Calculated properties

crystal & space group & system & theory & result & measured \\
\hline
CoScGe & Pnma, no. 62 & - & DFT (r2SCAN) & density 6.35 g/cm³ & - \\
ZnFe₂ & Fd-3m, no. 227 & - & DFT-PBE & density 7.76 g/cm³; energy above competing phases 192 meV/atom; cohesive energy 3.47 eV/atom; states at Fermi level 0.92 per eV per atom & - \\
NiCoV & Imm2, no. 44 & spin-unpolarized & DFT (r2SCAN) & density 8.44 g/cm³; cohesive energy 4.73 eV/atom; states at Fermi level 0.889 per eV per atom & - \\
Ir₄SrKGe₄ & P4/mmm, no. 123 & spin-unpolarized & DFT (r2SCAN) & density 9.95 g/cm³; cohesive energy 5.21 eV/atom; states at Fermi level 0.25 per eV per atom & - \\
MnCa₂SbO₆ & P-1, no. 2 & - & DFT (r2SCAN) & density 5.01 g/cm³; energy above competing phases 4 meV/atom; cohesive energy 5.19 eV/atom & - \\
MoFeO₄Cl & P4/nmm, no. 129 & - & DFT-PBE & density 3.18 g/cm³; energy above competing phases -24 meV/atom; cohesive energy 5.18 eV/atom & - \\
TiInLiO₄ & Imma, no. 74 & - & DFT (r2SCAN) & density 4.68 g/cm³; energy above competing phases 94 meV/atom; cohesive energy 5.37 eV/atom & - \\
copper(I) tetrachloroaluminate (CuAlCl₄) & P-42c, no. 112 & - & DFT (r2SCAN) & density 2.61 g/cm³; energy above competing phases -22 meV/atom; cohesive energy 3.51 eV/atom & - \\
Os₇Lu₆Ge₅ & P-62m, no. 189 & - & DFT (r2SCAN) & density 14.39 g/cm³; energy above competing phases 47 meV/atom; cohesive energy 6.22 eV/atom; states at Fermi level 0.45 per eV per atom & - \\
Ni₃Sc₂Ge & P6₃/mmc, no. 194 & - & DFT (r2SCAN) & density 6.68 g/cm³; energy above competing phases 9 meV/atom; cohesive energy 4.98 eV/atom; states at Fermi level 0.46 per eV per atom & - \\
B2 MgAg & Pm-3m & - & DFT (r2SCAN) & density 6.09 g/cm³; energy above competing phases -29 meV/atom; cohesive energy 2.50 eV/atom; states at Fermi level 0.27 per eV per atom & density 6.111 g/cm³ (beta', single crystal, 77 K) \\
BeNi₃Sc & Pm-3m, no. 221 & - & DFT (r2SCAN) & density 6.25 g/cm³; cohesive energy 4.54 eV/atom; states at Fermi level 0.97 per eV per atom & - \\
Li2Mg(CO3)2 & P-1 & - & r²SCAN+rVV10 & density 2.60 g/cm³; energy above competing phases 13 meV/atom; cohesive energy 5.55 eV/atom & - \\
Si5N2Te2Cl10 & P1 & - & PBE+D3 & density 2.33 g/cm³ & - \\
BeV₂B₆ & P6/mmm, no. 191 & - & DFT-PBE & density 4.20 g/cm³; energy above competing phases 90 meV/atom; cohesive energy 6.19 eV/atom; states at Fermi level 0.34 per eV per atom & - \\
Al₄Ba & I4/mmm, no. 139 & - & DFT (r2SCAN) & density 3.45 g/cm³; energy above competing phases -106 meV/atom; cohesive energy 3.56 eV/atom; states at Fermi level 0.23 per eV per atom & density 3.54 g/cm³ (X-ray density) \\